Simulation summary

compound	symmetry	system	theory	E_form [eV]
In8P7Sb	R3m	neutral Sb-on-P antisite (site 6 of 7), 48-atom cell, from the pure elements	PBEsol	0.47
Hf2RuSi2	C2/m	neutral Hf vacancy (15-fold site), 30-atom cell, from the pure elements	r²SCAN	4.11